[HSE06] ZrPt2S4Te2 (space group C2/m): calculated smallest direct gap = 0.600 eV